Calculated properties

According to GGA-PBEsol, SrPdSb (#109) has a density of states within about 0.2 eV of the Fermi level of 0.401 states/eV per atom, a shear modulus (Hill average) of 24.57 GPa, a Young's modulus (Hill average) of 65.50 GPa, an elastic constant C11 of 87.23 GPa, an elastic constant C12 of 39.03 GPa and an elastic constant C13 of 58.03 GPa. At the r²SCAN level, YNiAlGa (#36) shows a density of 5.821 g/cm³, a mean distance to the nearest neighbour of 2.545 Å, a lattice constant a of 4.025 Å, a lattice constant b of 10.27 Å, a lattice constant c of 6.740 Å and a mean distance from Ga to its 4 nearest neighbours of 2.514 Å. According to PBEsol+D3, the (100) facet of RbAu₂AsS₄ (#23) (9.3 Å thick) has an electron affinity of 4.21 eV. At the r²SCAN level, a neutral Au monovacancy (site 3 of 3) in Au₅Ag (#123) (calculated in a cell of 24 atoms) shows a mean outward shift of the defect site's first shell of neighbours of -0.036 Å and a largest shift of a host atom of 0.064 Å.